Calculated properties

crystal  case  theory  remark  thermodynamic threshold (T = 0 K) [eV]
the gas-phase ion-pair formation e⁻ + Si(nBu)F3 → Si(nBu)F2⁺ + F⁻ + e⁻  -  r²SCAN-D4//ωB97X-D3(BJ)  not checked against measurements  10.61
gas-phase DI channel e⁻ + GeF(OH) → 2e⁻ + Ge(OH)⁺ + F  -  ωB97M-V//ωB97X-D3(BJ)  not checked against measurements  12.45
ionizing collision of an electron with a free LuH3 molecule producing LuH2 + H⁺ + 2e  -  PBE0-D3(BJ)//ωB97X-D3(BJ)  not checked against measurements  16.53
fragmentation of gaseous Ga(NH2) into Ga⁻ and NH2 upon electron attachment  -  r²SCAN-D4//ωB97X-D3(BJ)  not checked against measurements; an atom's spin-orbit lowering may be too small  3.15
Ta(O)H⁻ formation by electron attachment to gas-phase TaO2H with loss of a neutral oxygen atom  -  r²SCAN-D4//ωB97X-D3(BJ)  not checked against measurements  6.11
gas-phase dissociative electron attachment e⁻ + Se(NH2)(NEtMe) → Se(NEtMe) + NH2⁻  -  B2GP-PLYP-D3(BJ)//ωB97X-D3(BJ)  not checked against measurements  1.47
ionizing collision of an electron with a free ZnCl(NiPr2) molecule producing Zn(NiPr2) + Cl⁺ + 2e  -  B2GP-PLYP-D3(BJ)//ωB97X-D3(BJ)  not checked against measurements  17.50
electron-impact ion-pair formation from gas-phase MoO2(OH)2 giving MoO(OH)2⁺ and O⁻  -  PBE0-D3(BJ)//ωB97X-D3(BJ)  not checked against measurements  12.94
the gas-phase dissociative ionization e⁻ + Si(CH2Ph)(OMe)3 → Si(OMe)3⁺ + CH2Ph + 2 e⁻  -  B2GP-PLYP-D3(BJ)//ωB97X-D3(BJ)  not checked against measurements; spin-contaminated  9.71
gas-phase ion-pair formation e⁻ + CH2=C=O → CO⁺ + CH2⁻ + e⁻  parent molecule: ketene  B2GP-PLYP-D3(BJ)//ωB97X-D3(BJ)  not checked against measurements  16.85
gas-phase ion-pair production with cation rearrangement (e⁻ + SnI3 → SnI2⁺ + I⁻ + e⁻)  -  B2GP-PLYP-D3(BJ)//ωB97X-D3(BJ)  not checked against measurements  6.77
gas-phase negative-ion formation process PdH + e⁻ → H⁻ + Pd  -  PBE0-D3(BJ)//ωB97X-D3(BJ)  not checked against measurements  1.72
electron-impact ion-pair formation from gas-phase WF2Cl giving WF2⁺ and Cl⁻  -  PBE0-D3(BJ)//ωB97X-D3(BJ)  not checked against measurements  9.06
gas-phase DI channel e⁻ + ZrCl(OH)2 → 2e⁻ + Zr(OH)2⁺ + Cl  -  PBE0-D3(BJ)//ωB97X-D3(BJ)  not checked against measurements  11.52
gas-phase dissociative ionization e⁻ + LaCl3(OMe2) → LaCl2(OMe2)⁺ + Cl + 2 e⁻  -  PBE0-D3(BJ)//ωB97X-D3(BJ)  not checked against measurements  10.55
the gas-phase dissociative electron attachment e⁻ + Ru(allyl)Br → RuBr⁻ + allyl  -  B2GP-PLYP-D3(BJ)//ωB97X-D3(BJ)  not checked against measurements  1.82